Calculated properties

When a surface Hf atom (bonded to 6 O, and to O of the adsorbate; 1.6 Å below the adsorbate-free surface's top heavy atom; one of 2 alike) beside the adsorbed product of the step O-H* + Si(OEt)4 → O-Si(OEt)3* + EtOH on hydroxylated monoclinic HfO2(-111) surface (2.3 terminal OH/nm², 2.3 bridging OH/nm²) (coverage 0.76 per nm²) is calculated with PBEsol ΔSCF on r²SCAN+rVV10 geometries (remark: its lab check passed, but had no case like this; its calibration, in a metal, may not carry over; the product may have lower forms; less sure for a transition metal in a compound), the Hf 4f7/2 XPS binding energy referred to the vacuum level of the surface before adsorption and calibrated to a single measured peak is 21.14 eV.